- barite-type KO₄Cl, (001) surface plane, 7.3 Å film: GGA-PBE computed minimum direct band gap 5.914 eV [experiment: bulk KO4Cl (Pnma): band gap = 6.0 eV (approximate value)]